[r²SCAN+rVV10] monoclinic Cd2Cs2S4Sr [C2/m]: average Bader charge of Cs = 0.80 e, average Bader charge of Sr = 1.52 e, average Bader charge of Cd = 0.82 e, average Bader charge of S = -1.19 e
[r2SCAN] orthorhombic Ru6Sc5Si [Immm]: average Bader charge of Sc = 1.48 e, average Bader charge of Ru = -1.25 e, average Bader charge of Si = 0.11 e
[r²SCAN+rVV10] monoclinic LaS4TiTl [P21/m]: average Bader charge of Tl = 0.68 e, average Bader charge of La = 1.94 e, average Bader charge of Ti = 1.76 e, average Bader charge of S = -1.09 e
[r2SCAN] Cu3Al [P4/mmm]: average Bader charge of Cu = -0.54 e, average Bader charge of Al = 1.61 e
[r2SCAN] tetragonal GaMg2PtSr [I4mm]: average Bader charge of Sr = 1.39 e, average Bader charge of Mg = 1.42 e, average Bader charge of Pt = -2.63 e, average Bader charge of Ga = -1.60 e
[r2SCAN] monoclinic BaO3Te [P21]: average Bader charge of Ba = 1.66 e, average Bader charge of Te = 2.23 e, average Bader charge of O = -1.30 e
[r²SCAN+rVV10] rhombohedral BiSb2Te4 [R-3m]: average Bader charge of Bi = 0.62 e, average Bader charge of Sb = 0.49 e, average Bader charge of Te = -0.40 e
[r2SCAN] rhombohedral Ga3Ni4Si [R3]: average Bader charge of Ni = -0.34 e, average Bader charge of Ga = 0.36 e, average Bader charge of Si = 0.29 e
[r²SCAN+rVV10] rhombohedral CrMn3S8 [R-3m]: average Bader charge of Mn = 1.31 e, average Bader charge of Cr = 1.37 e, average Bader charge of S = -0.66 e
[r2SCAN] tetragonal Li4Pd3 [I4/mmm]: average Bader charge of Li = 0.84 e, average Bader charge of Pd = -1.12 e
[r2SCAN] MgZn3Sb3 [R-3]: average Bader charge of Mg = 1.58 e, average Bader charge of Zn = 0.31 e, average Bader charge of Sb = -0.83 e
[r2SCAN] rhombohedral NaO6Pb2Rh [R3]: average Bader charge of Na = 0.87 e, average Bader charge of Pb = 1.93 e, average Bader charge of Rh = 1.54 e, average Bader charge of O = -1.05 e
[r2SCAN] tetragonal InNi2Ta [P4/mmm]: average Bader charge of Ni = -0.71 e, average Bader charge of Ta = 1.24 e, average Bader charge of In = 0.19 e
[r²SCAN+rVV10] monoclinic Se3Tl3Y [P21/m]: average Bader charge of Tl = 0.48 e, average Bader charge of Y = 1.95 e, average Bader charge of Se = -1.13 e
[r²SCAN+rVV10] SrAs2 [P21/m]: average Bader charge of Sr = 1.39 e, average Bader charge of As = -0.70 e
[r²SCAN+rVV10] orthorhombic ZnBr2·2H2O [Immm]: average Bader charge of Zn = 1.19 e, average Bader charge of O = -1.22 e, average Bader charge of H = 0.61 e, average Bader charge of Br = -0.59 e
[r2SCAN] monoclinic P2S3Sc6Si [C2/m]: average Bader charge of Sc = 1.67 e, average Bader charge of Si = -1.84 e, average Bader charge of P = -1.84 e, average Bader charge of S = -1.50 e
[r²SCAN+rVV10] TmHBrCl [P63mc]: average Bader charge of Tm = 1.99 e, average Bader charge of H = -0.62 e, average Bader charge of Br = -0.65 e, average Bader charge of Cl = -0.72 e
[r2SCAN] hexagonal GeLiZn [P-6m2]: average Bader charge of Li = 0.88 e, average Bader charge of Zn = 0.01 e, average Bader charge of Ge = -0.89 e
[r²SCAN+rVV10] TlAgThBr6 [P-31c]: average Bader charge of Tl = 0.72 e, average Bader charge of Ag = 0.54 e, average Bader charge of Th = 2.46 e, average Bader charge of Br = -0.62 e
[r2SCAN] orthorhombic Ge2PdY [Cmcm]: average Bader charge of Y = 1.75 e, average Bader charge of Pd = -0.98 e, average Bader charge of Ge = -0.39 e
[r2SCAN] monoclinic InScY2 [P21/m]: average Bader charge of Y = 1.12 e, average Bader charge of Sc = 0.09 e, average Bader charge of In = -2.33 e
[r2SCAN] Mg2Zn [Pnma]: average Bader charge of Mg = 1.41 e, average Bader charge of Zn = -2.82 e
[r²SCAN+U] CaCr2O(PO4)2 [Pnma]: average Bader charge of Ca = 1.68 e, average Bader charge of Cr = 1.94 e, average Bader charge of P = 3.89 e, average Bader charge of O = -1.48 e
[r2SCAN] orthorhombic Al2PtSc8 [Immm]: average Bader charge of Sc = 1.13 e, average Bader charge of Pt = -3.56 e, average Bader charge of Al = -2.73 e
[r2SCAN] orthorhombic La3Pt4Sb4 [Immm]: average Bader charge of La = 1.64 e, average Bader charge of Pt = -1.13 e, average Bader charge of Sb = -0.10 e
[r²SCAN+rVV10] monoclinic AgRbSe3Zr [P21/m]: average Bader charge of Rb = 0.81 e, average Bader charge of Ag = 0.17 e, average Bader charge of Zr = 2.04 e, average Bader charge of Se = -1.01 e
[r2SCAN] orthorhombic AuSn4Sr [Cmcm]: average Bader charge of Sr = 1.36 e, average Bader charge of Au = -1.00 e, average Bader charge of Sn = -0.09 e
[r²SCAN+U] rhombohedral F6HfNi [R-3]: average Bader charge of Ni = 1.55 e, average Bader charge of Hf = 2.94 e, average Bader charge of F = -0.75 e
[r2SCAN] monoclinic F8H2Na2Sn [C2/m]: average Bader charge of Na = 0.92 e, average Bader charge of Sn = 2.84 e, average Bader charge of H = 0.76 e, average Bader charge of F = -0.77 e
[r²SCAN+rVV10] Na2CeGeTe4 [P2/m]: average Bader charge of Na = 0.85 e, average Bader charge of Ce = 1.68 e, average Bader charge of Ge = 0.55 e, average Bader charge of Te = -0.98 e
[r2SCAN] MgMo3S4 [P-1]: average Bader charge of Mg = 1.70 e, average Bader charge of Mo = 0.95 e, average Bader charge of S = -1.14 e